r2SCAN+rVV10 with HSE06 band edges run on film of Al(111) [Fm-3m] on Ag2BaS2(0001) [P-3m1] (remark: this method failed a lab check: a barrier's change between two metals on one substrate) finished: electron barrier height = 0.402 eV, hole barrier height = 1.58 eV
r2SCAN+rVV10 with HSE06 band edges run on Re(0001)/monolayer GaSe (remark: this method failed a lab check: a barrier's change between two contacts, against spectra) finished: electron barrier height = 0.719 eV, hole barrier height = 2.27 eV
r2SCAN+rVV10 with HSE06 band edges run on film of ScPt3(100) [Pm-3m] on CoCr2O4(100) [Fd-3m] (remark: this method failed a lab check: a barrier's change between two metals on one substrate) finished: electron barrier height = 2.00 eV, hole barrier height = 1.85 eV
r2SCAN+rVV10 with HSE06 band edges run on LiCl(001) covered by Rh(111) finished: electron barrier height = 4.17 eV
r2SCAN+rVV10 with HSE06 band edges run on film of YbSi2(11-21) [P6/mmm] on BAs(110) [F-43m] (remark: this method failed a lab check: a barrier's change between two metals on one substrate) finished: electron barrier height = 1.45 eV, hole barrier height = 0.306 eV
r2SCAN+rVV10 with HSE06 band edges run on baddeleyite-type HfO2(111) covered by AgMg(110) finished: electron barrier height = 1.29 eV
r2SCAN with HSE06 band edges run on Cd/SiGe(001) stack finished: electron barrier height = 0.928 eV, hole barrier height = 0.107 eV
r2SCAN with HSE06 band edges run on Yb/In2AsP(110) stack (remark: this method failed a lab check: a barrier's change between two contacts on one III–V crystal; this method failed a lab check: a barrier's change between two nitrides or other such compounds on Si or Ge) finished: electron barrier height = -0.356 eV, hole barrier height = 1.11 eV
r2SCAN+rVV10 with HSE06 band edges run on I4/m Ti5Te4(110) on Fm-3m NaH(100) (remark: this method failed a lab check: a barrier's change between two metals on one substrate) finished: electron barrier height = 2.33 eV, hole barrier height = 2.57 eV
r2SCAN+rVV10 with HSE06 band edges run on Cu(111)/monolayer ZrS2 (remark: this method failed a lab check: a barrier's change between two contacts, against spectra) finished: electron barrier height = 0.320 eV, hole barrier height = 1.67 eV
r2SCAN+rVV10 with HSE06 band edges run on film of Cu(111) [Fm-3m] on Ba4Ta2O9(0001) [P6_3/m] (remark: this method failed a lab check: a barrier's change between two metals on one substrate) finished: electron barrier height = 4.76 eV, hole barrier height = 0.844 eV
r2SCAN+rVV10 with HSE06 band edges run on TaC(100)/monolayer ZrSe3 (remark: the sheet didn't stay whole; this method failed a lab check: a barrier's change between two contacts, against spectra) finished: electron barrier height = 0.335 eV, hole barrier height = 0.889 eV
r2SCAN+rVV10 with HSE06 band edges run on film of HfB2(10-11) [P6/mmm] on MgRh2O4(110) [Fd-3m] (remark: this method failed a lab check: a barrier's change between two metals on one substrate) finished: electron barrier height = 1.34 eV, hole barrier height = 1.78 eV
r2SCAN+rVV10 with HSE06 band edges run on film of IrO2(100) [P4_2/mnm] on Si(110) [Fd-3m] (remark: this method failed a lab check: a barrier's change between two metals on one substrate) finished: electron barrier height = 0.837 eV, hole barrier height = 0.279 eV
r2SCAN with HSE06 band edges run on BaSi/Si(001) stack finished: electron barrier height = 0.427 eV, hole barrier height = 0.692 eV
r2SCAN+rVV10 with HSE06 band edges run on monolayer InSe on Pd(110) (remark: this method failed a lab check: a barrier's change between two contacts, against spectra) finished: electron barrier height = 0.667 eV, hole barrier height = 1.74 eV
r2SCAN+rVV10 with HSE06 band edges run on WSi2(110)/monolayer WSi2N4 (remark: this method failed a lab check: a barrier's change between two contacts, against spectra) finished: electron barrier height = 1.02 eV, hole barrier height = 1.68 eV
r2SCAN+rVV10 with HSE06 band edges run on Pnma Ni2Si(100) on Pnma BaSi2O5(100) (remark: this method failed a lab check: a barrier's change between two metals on one substrate) finished: electron barrier height = 2.65 eV, hole barrier height = 4.03 eV
r2SCAN+rVV10 with HSE06 band edges run on film of Ti2O3(11-20) [R-3c] on PbTiO3(100) [P4mm] (remark: this method failed a lab check: a barrier's change between two metals on one substrate) finished: electron barrier height = 0.237 eV, hole barrier height = 2.62 eV
r2SCAN+rVV10 with HSE06 band edges run on film of Sn(101) [I4_1/amd] on BAs(111)B [F-43m] (remark: this method failed a lab check: a barrier's change between two metals on one substrate) finished: electron barrier height = 1.46 eV, hole barrier height = 0.295 eV
r2SCAN+rVV10 with HSE06 band edges run on KCl(001) covered by Ti(0001) finished: electron barrier height = 1.15 eV
r2SCAN+rVV10 with HSE06 band edges run on film of Y2BiO2(001) [I4/mmm] on Si(100) [Fd-3m] (remark: this method failed a lab check: a barrier's change between two metals on one substrate) finished: electron barrier height = 0.818 eV, hole barrier height = 0.298 eV
r2SCAN+rVV10 with HSE06 band edges run on film of Cu(110) [Fm-3m] on BaSiN2(010) [Cmce], lattice match 2 (remark: this method failed a lab check: a barrier's change between two metals on one substrate) finished: electron barrier height = 2.46 eV, hole barrier height = 1.68 eV
r2SCAN+rVV10 with HSE06 band edges run on film of Ta(110) [Im-3m] on ThS2(001) [Pnma] (remark: this method failed a lab check: a barrier's change between two metals on one substrate) finished: electron barrier height = -0.285 eV, hole barrier height = 1.93 eV
r2SCAN+rVV10 with HSE06 band edges run on film of Ta(110) [Im-3m] on SrV2O6(100) [Pnma] (remark: this method failed a lab check: a barrier's change between two metals on one substrate) finished: electron barrier height = 0.488 eV, hole barrier height = 3.72 eV
r2SCAN+rVV10 with HSE06 band edges run on film of Cu6Sn5(001) [C2/c] on Y2SiO5(20-1) [C2/c] (remark: this method failed a lab check: a barrier's change between two metals on one substrate) finished: electron barrier height = 2.75 eV, hole barrier height = 3.81 eV
r2SCAN+rVV10 with HSE06 band edges run on MgTiO3(0001) covered by Ru(0001) finished: electron barrier height = 1.18 eV
r2SCAN+rVV10 with HSE06 band edges run on film of HoAs(100) [Fm-3m] on ZnS(110) [F-43m] (remark: this method failed a lab check: a barrier's change between two metals on one substrate; 4f levels left out) finished: electron barrier height = 1.47 eV, hole barrier height = 1.94 eV
r2SCAN+rVV10 with HSE06 band edges run on film of MoC(10-10) [P-6m2] on InSb(100) [F-43m] (remark: this method failed a lab check: a barrier's change between two metals on one substrate) finished: electron barrier height = -0.0367 eV, hole barrier height = 0.125 eV
r2SCAN+rVV10 with HSE06 band edges run on film of PdGa(110) [P2_13] on PbTiO3(110) [Pm-3m] (remark: this method failed a lab check: a barrier's change between two metals on one substrate) finished: electron barrier height = 0.448 eV, hole barrier height = 2.26 eV
r2SCAN+rVV10 with HSE06 band edges run on Pm-3n Nb3Te(110) on Fm-3m K2S(110) (remark: this method failed a lab check: a barrier's change between two metals on one substrate) finished: electron barrier height = 0.431 eV, hole barrier height = 2.92 eV
r2SCAN with HSE06 band edges run on Au/SiGe(001) stack finished: electron barrier height = 0.852 eV, hole barrier height = 0.183 eV